Calculated properties

## epsilon-indium(II) selenide, atomically thin sheet, 2 monolayers
PBEsol+D3(BJ) results
ionization potential (IP): 5.49 eV